We ran r2SCAN on Y4P3Se (I4/mmm) and found that its EFG tensor eigenvalue Vzz for Se is 0.94 ×10²¹ V/m² and its EFG asymmetry parameter η at the Se site is 0.00.